Computed values

* uncovered (10-10) surface of hexagonal wurtzite-type ZnO, ordered monolayer of the thiol C11H24S (R-SH → RS* + H*, R = undecyl, H* on a surface anion): rev-vdW-DF2 (remark: this kind of calculation missed its lab check) optimal packing density among 2.98, 3.98 and 4.47 (lowest energy per molecule) 2.98 molecules/nm²